First-principles data

We ran r²SCAN on HSE06 geometries on substitutional iridium on the aluminum site in wurtzite aluminium nitride (charge 0, spin 1, about C3v symmetry, nucleus: Al with 4 N at 1.89 to 1.90 Å, 5.4 Å from the atom with the most spin, mean of 3 alike) and found that its aluminum-27 nuclear quadrupole coupling eQV_zz/h is 1.82 MHz and its integrated spin magnetization in the atom's Voronoi volume is 0.001 electrons.

When a complex of substitutional yttrium on the aluminum site and substitutional gallium on the aluminum site in α-aluminum(III) oxide (charge -1, spin 1/2, about C1 symmetry, nucleus: Al with 6 O at 1.70 to 2.05 Å, 3.82 Å from the atom with the most spin) is calculated with DD-PBE0 on HSE06 geometries (remark: this charge is never the stable one), the aluminum-27 nuclear quadrupole coupling eQV_zz/h is -13.9 MHz and the integrated spin magnetization in the atom's Voronoi volume is 0.005 electrons.

We ran DD-PBE0 on HSE06 geometries on Al on Si's site next to Ti on Hf's site in HfSiO4 (I41/amd) (charge +2, spin 3/2, about C1 symmetry, nucleus: Al with 4 O at 1.69 to 1.81 Å, part of the defect, 1.81 Å from the atom with the most spin) and found that its aluminum-27 nuclear quadrupole coupling eQV_zz/h is -14.9 MHz and its integrated spin magnetization in the atom's Voronoi volume is -0.005 electrons.

When a complex of substitutional silicon on the hafnium site and substitutional aluminum on the hafnium site in ferroelectric orthorhombic hafnium(IV) oxide (charge 0, spin 1/2, about C1 symmetry, nucleus: Al with 5 O at 1.86 to 1.95 Å, part of the defect, 1.95 Å from the atom with the most spin) is calculated with r²SCAN on HSE06 geometries (remark: a lower, rearranged state exists; the electron may be partly the host's own), the aluminum-27 nuclear quadrupole coupling eQV_zz/h is -4.30 MHz and the integrated spin magnetization in the atom's Voronoi volume is -0.009 electrons.

When a complex of substitutional aluminum on the yttrium site and substitutional aluminum on the yttrium site in C-type yttrium sesquioxide (charge -1, spin 1/2, on the Y site with 6 O at a mean 2.28 Å and the Y site with 6 O at a mean 2.28 Å, about C1 symmetry, nucleus: Al with 4 O at 1.81 to 1.89 Å, part of the defect, 6.27 Å from the atom with the most spin) is calculated with r²SCAN on HSE06 geometries, the aluminum-27 nuclear quadrupole coupling eQV_zz/h is -5.87 MHz and the integrated spin magnetization in the atom's Voronoi volume is 0.000 electrons.